Simulation summary

amorphous InGaZnO4 (cooled at 270 K/ps), In atom (neighbours O at 2.06, 2.07, 2.09, 2.18 and 2.46 Å; nearest metal In at 3.15 Å; 2.09 Å from the defect) at an O vacancy (charge +1; the missing O was bonded to 2 In and 1 Ga; nearest metals In at 2.0 Å, In at 2.1 Å, Ga at 2.3 Å, Ga at 3.5 Å and In at 3.8 Å) by HSE06 on r2SCAN geometries (remark: a learned potential made the glass; this form is never the stable one in HSE06) -> site-projected s spin magnetisation (PAW sphere) 0.008 electrons, np↑ − np↓ within the atomic PAW sphere 0.006 electrons, on-site d spin population (PAW sphere) 0.003 electrons
amorphous In-Ga-O with In:Ga = 3:1, In atom (neighbours O at 2.10, 2.15, 2.15 and 2.21 Å; nearest metal In at 2.90 Å; 4.79 Å from the defect) with the most spin in its sphere at an O vacancy holding one H (charge 0; as H on metal; the missing O was bonded to 2 In and 2 Ga; nearest metals Ga at 2.0 Å, In at 2.3 Å, Ga at 2.4 Å, In at 2.4 Å and Ga at 3.4 Å) by DFT (r2SCAN) (remark: a learned potential made the glass; it may ionize in a larger cell; this form is never the stable one in HSE06) -> site-projected s spin magnetisation (PAW sphere) 0.122 electrons, np↑ − np↓ within the atomic PAW sphere 0.093 electrons, on-site d spin population (PAW sphere) 0.005 electrons
amorphous multicomponent oxide with In, Ga and Zn cations in a mole ratio of 2:1:2, In atom (neighbours O at 2.07, 2.11, 2.21, 2.27, 2.35 and 2.58 Å; nearest metal Zn at 3.04 Å; 5.05 Å from the defect) at an O vacancy holding one H (charge 0; as H on metal; the missing O was bonded to 1 In, 1 Ga and 1 Zn; nearest metals Ga at 1.8 Å, Zn at 1.9 Å, In at 2.7 Å, Zn at 3.0 Å and Zn at 3.3 Å) by LAK on r2SCAN geometries (remark: a learned potential made the glass; it may ionize in a larger cell; this form is never the stable one in HSE06) -> site-projected s spin magnetisation (PAW sphere) 0.003 electrons, np↑ − np↓ within the atomic PAW sphere 0.002 electrons, on-site d spin population (PAW sphere) 0.001 electrons
amorphous In-Ga-Zn oxide (In:Ga:Zn = 1:1:2), In atom (neighbours O at 2.04, 2.06, 2.09, 2.21 and 2.42 Å; nearest metal Zn at 3.10 Å; 2.66 Å from the defect) at interstitial H (charge 0; as H on metal; nearest metals Zn at 1.7 Å, Zn at 2.3 Å, In at 2.7 Å, Ga at 2.7 Å and Zn at 3.0 Å) by HSE06 on r2SCAN geometries (remark: a learned potential made the glass; this form is never the stable one in HSE06) -> site-projected s spin magnetisation (PAW sphere) -0.003 electrons, np↑ − np↓ within the atomic PAW sphere -0.003 electrons, on-site d spin population (PAW sphere) 0.001 electrons
amorphous multicomponent oxide with In, Ga and Zn cations in a mole ratio of 1:3:6, In atom (neighbours O at 2.08, 2.10, 2.19, 2.23, 2.25 and 2.30 Å; nearest metal Ga at 3.02 Å; 5.0 Å from the defect) at an O vacancy (charge +1; the missing O was bonded to 1 Ga and 2 Zn; nearest metals Zn at 1.7 Å, Ga at 1.7 Å, Zn at 2.3 Å, Zn at 2.6 Å and Ga at 3.3 Å) by DFT (r2SCAN) (remark: a learned potential made the glass; this form is never the stable one in HSE06) -> site-projected s spin magnetisation (PAW sphere) 0.001 electrons, np↑ − np↓ within the atomic PAW sphere 0.001 electrons, on-site d spin population (PAW sphere) 0.000 electrons
amorphous multicomponent oxide with In, Ga and Zn cations in a mole ratio of 1:3:2, O atom (neighbours Ga at 1.82 Å (which has 3 O), Ga at 1.86 Å (4 O), Zn at 1.90 Å (4 O); 3.04 Å from the defect) at an O vacancy (charge +1; the missing O was bonded to 2 Ga and 1 Zn; nearest metals Ga at 1.9 Å, Ga at 1.9 Å, Zn at 2.8 Å, Ga at 3.2 Å and Ga at 3.3 Å) by HSE06 on r2SCAN geometries (remark: a learned potential made the glass; this form is never the stable one in HSE06) -> site-projected s spin magnetisation (PAW sphere) 0.004 electrons, np↑ − np↓ within the atomic PAW sphere 0.056 electrons
amorphous In-Ga-Zn oxide (In:Ga:Zn = 5:1:3), In atom (neighbours O at 2.13, 2.18, 2.19, 2.20 and 2.60 Å; nearest metal Zn at 3.06 Å; 2.04 Å from the defect) with the most spin in its sphere at an O vacancy holding one H (charge 0; as H on metal; the missing O was bonded to 2 In, 1 Ga and 1 Zn; nearest metals In at 2.0 Å, In at 2.0 Å, In at 2.6 Å, In at 3.3 Å and Ga at 3.5 Å) by DFT (r2SCAN) (remark: a learned potential made the glass; the structure isn't a minimum in HSE06; it may ionize in a larger cell; this form is never the stable one in HSE06) -> site-projected s spin magnetisation (PAW sphere) 0.090 electrons, np↑ − np↓ within the atomic PAW sphere 0.043 electrons, on-site d spin population (PAW sphere) 0.006 electrons
amorphous multicomponent oxide with In, Ga and Zn cations in a mole ratio of 2:1:1, O atom (neighbours Ga at 1.91 Å (which has 5 O), Zn at 1.97 Å (4 O), In at 2.17 Å (6 O), Zn at 2.34 Å (5 O); 2.36 Å from the defect) at interstitial H (charge 0; as H on metal; nearest metals Ga at 1.9 Å, Zn at 2.6 Å, Ga at 2.7 Å, Ga at 2.8 Å and In at 2.9 Å) by HSE06 on r2SCAN geometries (remark: a learned potential made the glass; this form is never the stable one in HSE06) -> site-projected s spin magnetisation (PAW sphere) 0.003 electrons, np↑ − np↓ within the atomic PAW sphere 0.135 electrons
amorphous multicomponent oxide with In, Ga and Zn cations in a mole ratio of 3:2:1, Ga atom (neighbours O at 1.82, 1.85 and 1.87 Å; nearest metal In at 3.01 Å; 1.54 Å from the defect) with the most spin in its sphere at an O vacancy (charge +1; the missing O was bonded to 3 In and 1 Ga; nearest metals Ga at 1.5 Å, In at 1.9 Å, In at 2.3 Å, In at 2.9 Å and Ga at 3.7 Å) by HSE06 on r2SCAN geometries (remark: a learned potential made the glass; this form is never the stable one in HSE06) -> site-projected s spin magnetisation (PAW sphere) 0.050 electrons, np↑ − np↓ within the atomic PAW sphere 0.079 electrons, on-site d spin population (PAW sphere) 0.015 electrons
amorphous Ga-Zn oxide (Ga:Zn = 2:1), Zn atom (neighbours O at 1.91, 1.95, 2.05 and 2.07 Å; nearest metal Ga at 3.08 Å; 4.02 Å from the defect) at interstitial H (charge 0; as H on metal; nearest metals Zn at 1.7 Å, Zn at 2.8 Å, Ga at 3.2 Å, Ga at 3.3 Å and Ga at 3.4 Å) by LAK on r2SCAN geometries (remark: a learned potential made the glass; this form is never the stable one in HSE06) -> site-projected s spin magnetisation (PAW sphere) 0.000 electrons, np↑ − np↓ within the atomic PAW sphere 0.001 electrons, on-site d spin population (PAW sphere) 0.008 electrons
amorphous multicomponent oxide with In, Ga and Zn cations in a mole ratio of 4:1:1, O atom (neighbours Ga at 1.86 Å (which has 4 O), In at 2.10 Å (5 O), In at 2.20 Å (6 O); 2.3 Å from the defect) at interstitial H (charge 0; as H on metal; nearest metals In at 2.2 Å, In at 2.6 Å, Ga at 2.6 Å, In at 2.7 Å and In at 3.0 Å) by HSE06 on r2SCAN geometries (remark: a learned potential made the glass; the structure isn't a minimum in HSE06; this form is never the stable one in HSE06) -> site-projected s spin magnetisation (PAW sphere) 0.003 electrons, np↑ − np↓ within the atomic PAW sphere 0.055 electrons
amorphous Ga-Zn-O with Ga:Zn = 1:1, Zn atom (neighbours O at 1.92, 1.98 and 1.99 Å; nearest metal Ga at 2.73 Å; 1.93 Å from the defect) at an O vacancy (charge +1; the missing O was bonded to 1 Ga and 3 Zn; nearest metals Zn at 1.9 Å, Zn at 1.9 Å, Ga at 2.0 Å, Zn at 2.1 Å and Zn at 3.7 Å) by HSE06 on r2SCAN geometries (remark: a learned potential made the glass; this form is never the stable one in HSE06) -> site-projected s spin magnetisation (PAW sphere) 0.032 electrons, np↑ − np↓ within the atomic PAW sphere 0.032 electrons, on-site d spin population (PAW sphere) 0.006 electrons
amorphous In-Zn-O with In:Zn = 5:1, H atom (neighbours In at 2.03 Å (which has 5 O), In at 2.12 Å (5 O); nearest O at 2.20 and 2.54 Å) with the most spin in its sphere at interstitial H (charge 0; as H on metal; nearest metals In at 2.0 Å, In at 2.1 Å, Zn at 3.1 Å, In at 3.2 Å and In at 3.5 Å) by DFT (r2SCAN) (remark: a learned potential made the glass; the structure isn't a minimum in HSE06; this form is never the stable one in HSE06) -> site-projected s spin magnetisation (PAW sphere) 0.218 electrons
amorphous multicomponent oxide with In, Ga and Zn cations in a mole ratio of 1:2:1, O atom (neighbours Ga at 1.81 Å (which has 4 O), Zn at 1.90 Å (3 O), In at 2.04 Å (5 O); 3.02 Å from the defect) at an O vacancy (charge +1; the missing O was bonded to 1 Ga and 3 Zn; nearest metals Zn at 1.8 Å, Zn at 1.8 Å, Zn at 2.1 Å, Ga at 2.7 Å and In at 3.5 Å) by DFT (r2SCAN) (remark: a learned potential made the glass; it may ionize in a larger cell; this form is never the stable one in HSE06) -> site-projected s spin magnetisation (PAW sphere) 0.007 electrons, np↑ − np↓ within the atomic PAW sphere 0.028 electrons
amorphous multicomponent oxide with In, Ga and Zn cations in a mole ratio of 2:3:1, In atom (neighbours O at 2.06, 2.10, 2.10, 2.12 and 2.27 Å; nearest metal Zn at 2.99 Å; 5.24 Å from the defect) at an O vacancy (charge +1; the missing O was bonded to 2 Ga and 1 Zn; nearest metals Ga at 1.8 Å, Zn at 2.1 Å, Ga at 2.2 Å, Zn at 2.8 Å and Ga at 3.2 Å) by LAK on r2SCAN geometries (remark: a learned potential made the glass; it may ionize in a larger cell; this form is never the stable one in HSE06) -> site-projected s spin magnetisation (PAW sphere) 0.005 electrons, np↑ − np↓ within the atomic PAW sphere 0.003 electrons, on-site d spin population (PAW sphere) 0.001 electrons
amorphous In-Zn oxide (In:Zn = 2:1), O atom (neighbours In at 2.15 Å (which has 4 O), In at 2.17 Å (6 O), In at 2.17 Å (5 O), In at 2.22 Å (5 O); 3.5 Å from the defect) at an O vacancy (charge +1; the missing O was bonded to 2 In and 1 Zn; nearest metals Zn at 2.0 Å, In at 2.0 Å, In at 2.0 Å, In at 3.6 Å and Zn at 3.6 Å) by DFT (r2SCAN) (remark: a learned potential made the glass; the structure isn't a minimum in HSE06; it may ionize in a larger cell; this form is never the stable one in HSE06) -> site-projected s spin magnetisation (PAW sphere) 0.004 electrons, np↑ − np↓ within the atomic PAW sphere 0.043 electrons